Computed values

compound & symmetry & system & theory & result \\
\hline
Zr2TiAl2Si4 & Cmcm & - & DFT (PBE) & density 4.42 g/cm³; energy above competing phases 50 meV/atom; cohesive energy 5.33 eV/atom; states at Fermi level 0.41 per eV per atom \\
Cu2 Ni1 S8 Sn3 & #166 & j: 0.5, double counting: fixed, kelvin: 600 & PBEsol+DMFT at 600 K with J = 0.5 eV and a fixed double counting, paramagnetic & paramagnet's largest lasting local moment along one axis by DMFT 0.9 μB; largest instantaneous local moment along one axis by DMFT 1.20 μB \\
Al3 Cu1 Ni1 & #156 & - & DFT (PBEsol) & density 4.84 g/cm³; states at Fermi level 0.20 per eV per atom \\
N2 S1 Zr2 & #164 & - & DFT (r2SCAN) & density 5.52 g/cm³; energy above competing phases 11 meV/atom; cohesive energy 6.75 eV/atom \\
Mn1 O6 Sr2 W1 & #87 & - & r2SCAN+U & computed band gap 1.67 eV \\
Ag1 F4 Tl1 & #141 & - & DFT (r2SCAN) & formation energy -1.72 eV per atom \\
Cu1 Ga2 W4 & #139 & - & DFT (r2SCAN) & net magnetic moment 0.00 μB per atom \\
Eu1 Hg2 Na2 & #164 & - & DFT (PBE) & largest atomic moment 6.91 μB; magnetisation 0.00 T; size of the spin polarisation at Fermi level 0.0 %; lead of parallel spins over the best other order -2 meV per magnetic atom \\
Cl1 Mo1 O4 Tb1 & #12 & - & DFT (r2SCAN) & density 4.83 g/cm³; energy above competing phases -37 meV/atom \\
La1 Ni2 Sn2 & #129 & - & DFT (r2SCAN) & formation energy -0.57 eV per atom \\
Mg2 Mn2 O9 Ta2 & #165 & - & r2SCAN+U & mean voltage of taking out all its Mg 3.20 V \\
Mn1 Zn1 & #51 & - & DFT (r2SCAN) & net magnetic moment 0.00 μB per atom \\